DFT results

Ca6Mg2O (Fm-3m) by r²SCAN => nearest-neighbour bond length d(Ca–O) 2.46 angstrom, nearest-neighbour bond length d(Ca–Mg) 3.62 angstrom
YTaGe (P4/nmm) by r²SCAN => nearest-neighbour bond length d(Ta–Ge) 2.77 angstrom, nearest-neighbour bond length d(Y–Ge) 2.96 angstrom